* tetragonal Sc<sub>4</sub>IrIn<sub>3</sub> in P4/mmm, no. 123: r²SCAN V/N 20.9 A^3/atom
* Ca4GeBr5 in C2/m: r2SCAN+rVV10 average Bader volume per Ca atom 14.3 Å3, average Bader volume per Ge atom 42.5 Å3, average Bader volume per Br atom 41.2 Å3